Within r2SCAN, CoNiBe6 in P4/mmm, no. 123 is found to have an atomisation energy per atom of 4.27 eV per atom and a total DOS at the Fermi energy of 0.177 per eV per atom.
Within r2SCAN, Ir2TaAl in Fm-3m, no. 225 is found to have an atomisation energy per atom of 7.09 eV per atom.
FeC4N3 in P-1, no. 2 was studied in r²SCAN+rVV10, where its atomisation energy per atom equals 5.78 eV per atom.
NiB2 in P6/mmm was studied in r2SCAN, where its atomisation energy per atom equals 5.53 eV per atom.